| Crystal | Symmetry | Case | Theory | Remark | Result |
|---|---|---|---|---|---|
| L10 NiCu | P4/mmm | - | SCAN | - | avg. Fermi velocity v_F 3.255 10⁵ m/s |
| Pd-Au compound PdAu7 | Cmmm | -2% axial strain in the [100] direction | EAM (force field) | - | ΔE vs. the undeformed cell 2.113 meV atom⁻¹; tension-positive uniaxial stress -2.136 GPa |
| ordered InTe0.6S0.4 | I4/mmm | -1.5% axial strain in the [100] direction | GGA-PBEsol | - | unit-cell parameter c 29.76 Å; calculated density 6.407 g/cm^3; average nearest-neighbor distance 2.847 Å; minimum distance from In to its nearest neighbors 2.651 Å; strain averaged over the two transverse directions 0.565 % |
| CdZn5S5Te | P3m1 | - | MACE-MPA-0 (machine-learned potential) | - | volume 22.3 Å³/atom |
| BC2P | P2221 | - | PBE+D3(BJ) | - | calculated smallest valence-to-conduction band gap at the same k-point 0.780 eV |
| Hf5CN4 | I4/m | - | r²SCAN | - | calculated electronic band gap 0.00 eV |
| Sn2Si6C5Ge3 | P3m1 | - | PET-OMAD-S (machine-learned potential) | doubtful: it includes the strain energy of another functional's geometry | enthalpy of formation 0.26 eV per atom |
| WMoS2Se2 | - | two-dimensional structure, isotropic in-plane strain of +0.8% | GFN1-xTB (tight binding) | without LO-TO splitting | top zone-centre optical mode 399 1/cm |
| perovskite cadmium metastannate | - | - | mBJ | - | m_h* (harmonic average over directions) 2.229 m_e |
| SbSeI | Pnma | +2.4% biaxial strain in the (100) plane, other dimensions held | PET-OMAD-S+D3(BJ) (machine-learned potential) | - | ΔE vs. the undeformed cell 6.494 meV atom⁻¹; average in-plane stress (tensile positive) 1.399 GPa |
| LiAgNb2O6 (lithium silver niobium oxide) | R3 | - | WC | - | enthalpy of formation -2.29 eV per atom |
| Ru-Cu compound RuCu | Pm-3m | - | LDA | - | calculated density 11.28 g/cm^3; average nearest-neighbor distance 2.506 Å; lattice parameter along the a axis 2.894 Å; mean Cu-site bond distance (CN = 8) 2.506 Å |